Simulation summary

We ran DFT-HSE06 on CuCr2S4 (space group Fd-3m) and found that its calculated electronic band gap is 0.00 eV. Experiment gives it a band gap of 0 eV (spinel, metallic, no gap).